Simulation summary

r2SCAN on r2SCAN+rVV10 geometries run on ZrSiO4 glass, one triplet O2 molecule (remark: not checked against measurements; a learned potential made the glass; the search can miss sites where the gas takes an electron or reacts; in some cells a lower path may be missing) finished: median permeation activation energy E_P (5 cells, maximum along the most favorable pathway through the glass, measured from the free gas) = 2.31 eV, median E_a for diffusion (highest transition state on the easiest route through the glass vs. the most stable site, n = 5 cells) = 1.93 eV
r2SCAN+rVV10 run on amorphous GeO2, one N2 molecule, at one cell's bottleneck, in a ring of 7 Ge and 7 O atoms, centred 2.38 Å from the nearest atom of the undisturbed glass, closest contact N to O 2.70 Å (remark: not checked against measurements; a learned potential made the glass) finished: E_a for permeation (highest transition state on the easiest route through the glass vs. the free gas) = 0.43 eV, E_a for diffusion (highest transition state on the easiest route through the glass vs. the most stable site) = 0.71 eV, zero-point energy (ZPE) correction to the energy barrier for permeation = 0.04 eV
PBE0-D3(BJ) on r2SCAN+rVV10 geometries run on GeS2 glass, one HCl molecule (remark: not checked against measurements; a learned potential made the glass; for the intact gas, which may also react with the glass; may be too low, as a cell with no path isn't counted; in some cells the top is approximate, as no saddle converged) finished: median permeation activation energy E_P (4 cells, maximum along the most favorable pathway through the glass, measured from the free gas) = 0.21 eV, median E_a for diffusion (highest transition state on the easiest route through the glass vs. the most stable site, n = 4 cells) = 0.64 eV
r2SCAN on r2SCAN+rVV10 geometries run on TiSi2O6 glass, one CO2 molecule, at one cell's bottleneck, in a ring of 3 Ti, 5 Si and 8 O atoms, centred 2.22 Å from the nearest atom of the undisturbed glass, closest contact O to O 2.50 Å (remark: not checked against measurements; a learned potential made the glass; bonds of the glass change; for the intact gas, which may also react with the glass; counted from a lower form of the glass) finished: E_a for permeation (highest transition state on the easiest route through the glass vs. the free gas) = 1.51 eV, E_a for diffusion (highest transition state on the easiest route through the glass vs. the most stable site) = 1.50 eV